Crystal & Functional & Remark & Result \\
\hline
O_i in a-In-Zn-O (In:Zn = 1:2) & HISS & a learned potential made the glass; not checked against measurements; it may sooner change its charge at some sites; a lower hop is often missed & standard deviation over sites of the lowest single-hop barrier (charge -2, the spare oxide ion moves on) 0.45 eV \\
O vacancy with two H inside, in amorphous InGaO (cation ratio In:Ga = 1:5) & HSE06 (relaxed in HSE06) & a learned potential made the glass; not checked against measurements & s.d. among sites of the barrier for the easiest single hop taking two metal-bound hydrogen atoms to one metal-bound hydrogen atom and an OH group (defect charge 0) 0.33 eV \\
single hydrogen atom at an oxygen vacancy site in amorphous In-Al-Zn oxide, cation ratio In:Al:Zn = 3:1:2 & HISS & a learned potential made the glass; not checked against measurements; in r2SCAN it would probably ionise first at some sites & SD over sites of the lowest one-hop barrier, H moving among the metal atoms, q = +1 0.60 eV; σ$_{sites}$ of the minimum single-hop barrier for H moving from a metal to a hydroxyl, q = +1 0.45 eV \\
O_i in a-Ga-Zn-O (Ga:Zn = 2:1) & r2SCAN & a learned potential made the glass; not checked against measurements; it may sooner change its charge at most sites; a lower hop is often missed & standard deviation over sites of the lowest single-hop barrier (charge 0, the O-O bond passes to another pair of O) 0.24 eV \\
Cl on O's site in amorphous In-Ga-Zn oxide (In:Ga:Zn = 3:2:1) & HSE06 (relaxed in HSE06) & a learned potential made the glass; not checked against measurements; a lower hop is often missed; one hop doesn't show how mobile it is; the sites that gave a value needn't be typical & σ(E$_m$,min) over sites, Cl single hop, q = +1 1.13 eV \\
O vacancy with two H inside, in amorphous GaZnO (cation ratio Ga:Zn = 5:1) & HSE06 (relaxed in HSE06) & a learned potential made the glass; not checked against measurements & standard deviation among sites of the lowest energy barrier for two metal-bonded hydrogen atoms to combine into H$_2$ in a single hop (charge 0) 0.22 eV \\
O at an interstitial site in amorphous In-Ga-Zn oxide (In:Ga:Zn = 2:1:3 at. ratio) & HSE06 & a learned potential made the glass; not checked against measurements; it may sooner change its charge at some sites; a lower hop is often missed; the sites that gave a value needn't be typical & standard deviation over sites of the lowest single-hop barrier (charge -2, the spare oxide ion moves on) 0.48 eV \\
an O vacancy holding one H in amorphous In-Sn-Zn oxide (In:Sn:Zn = 4:1:1) & HSE06 (relaxed in HSE06) & a learned potential made the glass; not checked against measurements; in r2SCAN it would probably ionise first at some sites & SD over sites of the lowest one-hop barrier, H moving among the metal atoms, q = +1 0.67 eV; σ$_{sites}$ of the minimum single-hop barrier for H moving from a metal to a hydroxyl, q = +1 0.36 eV \\
O vacancy in amorphous In–Sn–Zn–O with a cation ratio In:Sn:Zn of 3:1:2 & HISS & a learned potential made the glass; not checked against measurements & σ of the lowest one-hop vacancy barrier over sites, charge +2 0.40 eV \\
H at an interstitial site in amorphous In-Ga-Sn oxide (In:Ga:Sn = 4:1:1 at. ratio) & HSE06 (relaxed in HSE06) & a learned potential made the glass; not checked against measurements & SD over sites of the lowest one-hop proton transfer barrier to another O, charge state +1 0.32 eV \\
H_i in a-In-W-O (In:W = 5:1) & HSE06 (relaxed in HSE06) & a learned potential made the glass; not checked against measurements; in r2SCAN it would probably ionise first at some sites & σ$_{sites}$ of the minimum single-hop barrier for H moving from a metal to a hydroxyl, q = -1 0.41 eV; SD over sites of the lowest one-hop barrier, H moving among the metal atoms, q = -1 0.23 eV \\
a-InGaZnO (In:Ga:Zn = 1:4:1) with one O atom replaced by Cl & HSE06 (relaxed in HSE06) & a learned potential made the glass; not checked against measurements; a lower hop is often missed; one hop doesn't show how mobile it is & σ(E$_m$,min) over sites, Cl single hop, q = +1 0.35 eV \\
Cl at an interstitial site in amorphous In-Ga-Zn oxide (In:Ga:Zn = 1:3:6 at. ratio) & r2SCAN & a learned potential made the glass; not checked against measurements; a lower hop is often missed; one hop doesn't show how mobile it is & σ(E$_m$,min) over sites, Cl single hop, q = -1 0.26 eV \\
a-InGaZnO (In:Ga:Zn = 4:1:1) with one O atom replaced by Cl & r2SCAN & a learned potential made the glass; not checked against measurements; a lower hop is often missed; one hop doesn't show how mobile it is; the sites that gave a value needn't be typical & σ(E$_m$,min) over sites, Cl single hop, q = +1 0.96 eV \\
O_i in a-In-Ga-O (In:Ga = 2:1) & HSE06 & a learned potential made the glass; not checked against measurements; it may sooner change its charge at most sites; a lower hop is often missed & standard deviation over sites of the lowest single-hop barrier (charge 0, the O-O bond passes to another pair of O) 0.30 eV \\
O vacancy capturing one H in amorphous In-W-O (In:W = 14:1) & r2SCAN & a learned potential made the glass; not checked against measurements; only 6 of 12 sites gave a value; in r2SCAN it would probably ionise first at most sites & σ$_{sites}$ of the minimum single-hop barrier for H moving from a metal to a hydroxyl, q = +1 0.16 eV \\